DFT results

| compound | space group | case | theory | remark | highest optical phonon frequency at Γ [cm^-1] |
|---|---|---|---|---|---|
| K4ZnSb2 | R-3m, No. 166 | +1% (10-10) biaxial strain | DFT (PBEsol) | without LO-TO splitting | 278 |
| Fr2AgCl5 | P4/mmm, No. 123 | - | DFT (PBEsol) | without LO-TO splitting | 278 |
| SrHgSi | P63/mmc | +1.6% uniaxial strain along [0001] | DFT (r2SCAN) | doubtful: the k-mesh, or the interpolation on it, may be too coarse; without LO-TO splitting | 259 |
| Mg2KGaS4 | I-42m, No. 121 | - | PET-MAD-S 1.6 (machine-learned potential) | without LO-TO splitting | 354 |
| In5SnSb3Te | P1 | -3.6% uniaxial strain along [010], other dimensions held | DFT (r2SCAN) | without LO-TO splitting | 198 |
| CaSiF6 | R-3, No. 148 | - | DFT (PBEsol) | without LO-TO splitting | 695 |
| Ni2AuSn2 | P3m1 | at 9 GPa | MACE-MPA-0 (machine-learned potential) | without LO-TO splitting | 252 |
| SrCd2PbTeSe3 | Pm, No. 6 | - | DFT (r2SCAN) | without LO-TO splitting | 197 |